First-principles data

tetragonal LuGe2TaO8 in I-4 | DFT-PBEsol | optical birefringence (extraordinary minus ordinary) -0.094
Ti3TaAl4 in C2/m | DFT-r2SCAN | volume 16 A^3/atom
orthorhombic Ca2ZnNi2 in Immm, under biaxial strain of -0.8% in the (100) plane | HSEsol | volume 18 A^3/atom
hexagonal SrLiSb in P-6m2 | PET-OMat-S (machine-learned potential) | c44 13.51 GPa | Poisson's ratio (Hill) 0.226 | longitudinal sound velocity vl (polycrystalline) 3.774 km/s | transverse sound velocity vt of the polycrystalline aggregate 2.247 km/s | θD from elastic constants 240.8 K
triclinic Ba2LaRuO6 in P-1, at 16 gigapascals | MS-B86bl (remark: not the ground state) | net magnetic moment μ 0.3 μB/atom
rhombohedral HgIn2Se2 in R-3m | DFT-HSE06 | computed direct band gap 1.705 eV
trigonal Li2Nb2Se3O in P3m1 | DFT (LDA) | average electron effective mass 0.56 mₑ
CdHgTe2 in P-4m2 | TPSS (remark: doubtful: the gap is so narrow that the bands may be crossed or inverted) | computed energy band gap 0.1 eV
tetragonal ScPdCuGe2 in I-4m2, -3.6% biaxial strain in (001), no Poisson relaxation | optB86b-vdW | density of electronic states g(E) within roughly 0.2 eV on either side of the Fermi level 0.367 states/eV per atom | E_strain 35.48 meV per atom | half-trace of the in-plane stress tensor (compression negative) -10.29 GPa
monoclinic TiPtSSe3 in Pm, under biaxial strain of +1.5% in the (100) plane | BEEF-vdW | E_strain 3.854 meV per atom | half-trace of the in-plane stress tensor (compression negative) 1.794 GPa
Ba5Sr3Au4 in Cm | SevenNet-l3i5 (machine-learned potential) | volume 51 A^3/atom
tetragonal Fr2SnCl4 in I4/mmm | DFT-PBEsol | volume 38 A^3/atom